Calculated properties

orthorhombic NbCoGe (space group Pnma)
functional: r2SCAN
√⟨u²⟩ per Cartesian component for Nb at 0 K: 0.034 Å
√⟨u²⟩ per Cartesian component for Co at 0 K: 0.038 Å
√⟨u²⟩ per Cartesian component for Ge at 0 K: 0.035 Å

monoclinic Sr₅Cr₂N₆ (space group C2/c), calculated at 600 K
functional: r2SCAN
upper cut-off frequency enclosing 50% of the integrated spectral thermal conductivity κ(ω): 64 cm^-1
upper cut-off frequency enclosing 90% of the integrated spectral thermal conductivity κ(ω): 268 cm^-1

trigonal ZnMn₂O₆ (space group P-31m), calculated at 600 K
functional: r2SCAN+U
remark: metallic, and in good metals electrons carry most of the heat; the lattice part leaves out scattering by electrons, so may be too high
phonon thermal conductivity (κph): 3.4 W m-1 K-1
phonon thermal conductivity of the isotopically pure crystal: 3.4 W m-1 K-1
lattice thermal conductivity at a grain size of 100 nm: 2.9 W m-1 K-1
lattice heat diffusivity: 0.87 mm²/s
CV per unit volume: 3.94 MJ/(m³ K)
anharmonic phonon line width in % of frequency (heat-capacity-weighted average): 5.1

Sr6SeS5 (space group C2/m), at 300 K
functional: r2SCAN+rVV10
lattice thermal conductivity (κl) along [100]: 8.5 W m-1 K-1
lattice thermal conductivity along the b axis: 7.8 W m-1 K-1
c-axis phonon thermal conductivity kph: 8.8 W m-1 K-1

hexagonal Y₃IrPt₂Sn₃ (space group P-62m)
functional: r2SCAN
a-axis resistivity at 300 K: 31 μΩ-cm
ρc(300 K): 12 μΩ-cm

Sr4OF6 (space group P42/nmc)
functional: r2SCAN
frequency of the highest phonon mode: 461 cm^-1
highest LO phonon frequency at Γ: 461 cm^-1
mean phonon frequency: 218 cm^-1
Debye temperature from the mean phonon frequency: 418 K
maximum phonon gap width Δω_max: 13 cm^-1
phonon zero-point energy EZP: 40.5 meV/atom

AsSeI (space group P21/c), at 600 K
functional: r2SCAN+rVV10
upper cut-off frequency enclosing 50% of the integrated spectral thermal conductivity κ(ω): 30 cm^-1
upper cut-off frequency enclosing 90% of the integrated spectral thermal conductivity κ(ω): 69 cm^-1

orthorhombic Ca₂ZrO₄ (space group Pbam), calculated at 300 K
functional: r2SCAN
v_median of heat carriers along the axis of largest κ: 3.4 km/s
median τ of heat-carrying phonons along the κ_max direction: 3.9 ps